| Crystal | Symmetry | System | Method | Remark | Result |
|---|---|---|---|---|---|
| c-boron nitride | - | vanadium substituting for boron, in its lowest form at each charge | r2SCAN | not checked against measurements | (1-/0) acceptor level above the valence band 4.93 eV; shift per unit pressure of the (0/-1) defect level measured from the valence band edge, E_T − E_V 8 meV/GPa; ∂(E_CBM − ε(0/-1))/∂P -5 meV/GPa |
| gaseous Sb(SiH3) | - | name: (silyl)antimony | ωB97M-V//ωB97X-D3(BJ) | not checked against measurements | VIE 8.32 eV; adiabatic IP 8.19 eV; electron affinity (vertical) 1.56 eV; EA (adiabatic) 1.66 eV; anion vertical detachment energy 1.73 eV |
| amorphous Al2O3 on amorphous In3GaZn2O8 | - | In atom (bonded to 5 O at 2.06 to 2.27 Å; 3.3 Å from the defect's centre; 6.6 Å into the amorphous In3GaZn2O8 from the interface) at an O vacancy with added 2 H (charge +2; 6.0 Å into the amorphous In3GaZn2O8 from the interface) in a stack | r²SCAN ΔSCF on HSE06 geometries | atoms' shifts narrowly missed their lab check; one small model of the interface; includes a wider rearrangement of the stack; the passivant doesn't stay bonded at the defect | ΔE_B(In 3d) referenced to the average line position inside the a-In3GaZn2O8 layer without the defect 0.85 eV |
| wurtzite ZnO with Mg on 16.7% of the cation sites | - | (0001) film at 0% biaxial strain, one quasi-random Zn40Mg8O48 cell | r²SCAN+rVV10 | - | average effective coordination number of Zn 4.0; mean bond distance of Zn to its bonded neighbours 1.969 Å; average effective coordination number of Mg 4.0; mean bond distance of Mg to its bonded neighbours 1.959 Å; average effective coordination number of O 4.0; mean bond distance of O to its bonded neighbours 1.967 Å |
| Ir(111) with adsorbed CF3C(O)O | - | - | rev-vdW-DF2 | this method missed its lab check | ΔE_form (ref. H2O(g), CH4(g), HF(g), H2(g)) 3.76 eV |
| amorphous HfO2 on amorphous InGaZn4O7 | - | In atom (bonded to 6 O at 2.12 to 2.41 Å; 6.0 Å into the amorphous InGaZn4O7 from the interface) in a stack | PBEsol ΔSCF on HSE06 geometries | atoms' shifts narrowly missed their lab check; one small model of the interface | In 3d BE shift (reference: mean peak position inside the amorphous InGaZn4O7 film) 0.20 eV; ΔE_B(In 3d, initial state) relative to the amorphous InGaZn4O7 interior mean 0.23 eV; final-state term of ΔE_B(In 3d) relative to the mean line inside the a-InGaZn4O7 -0.03 eV |
| gaseous MoCl4(NMe2) | - | - | PBE0-D3(BJ) | - | molecular dipole moment 4.95 D; E_HOMO -7.13 eV; theoretical energy difference between the LUMO and the HOMO 2.57 eV; ZPE 229.2 kJ/mol; S° at T = 298 K 485 J/(mol K); harmonic wavenumber of the most intense infrared absorption 389 cm-1 |
| Σ = 3 (11-1)_1/(-1-15)_2 asymmetrical [1-10] tilt boundary in b.c.c. tungsten | - | - | r2SCAN | - | d_min(W-W) 2.55 Å |
| m-hafnium oxide | - | barium substituting for hafnium, net spin 1 μB at charge -1 and 0 μB at charge -2 | DD-r²SCAN | one charge is never the lowest (negative U); the host also self-traps holes; such barriers missed their lab check, and real ones can be far lower | non-radiative hole-capture barrier by Marcus theory, starting from charge state -2 0.04 eV |
| CFO(ads) → CF(ads) + O(ads) on the Rh(111) surface | - | - | rev-vdW-DF2 | not checked against measurements | reaction energy at infinite separation of the adsorbed species -0.27 eV |
| gas-phase reaction NbI4 → NbI3 + I | - | - | a collision-limit estimate on ωB97M(2)//PBE0-D3(BJ) | not checked against measurements | log10 of the upper-bound first-order rate constant (s⁻¹) in the high-pressure limit at 200 °C -13.3; log10 of the upper-bound first-order rate constant (s⁻¹) in the high-pressure limit at 300 °C -7.9; log10 of the upper-bound first-order rate constant (s⁻¹) in the high-pressure limit at 400 °C -4.1 |
| GaP | F-43m | interstitial H at the coherent twin boundary on (111), a rotation twin, charge +1 | HSE06 on r²SCAN geometries (VASP) | not checked against measurements; uncertain by about 0.005 eV from the potential step across the fault | minimum segregation energy over sites in the planar fault, for the side of the polar fault on which the defect has the lower energy, negative if bound to the fault -0.039 eV |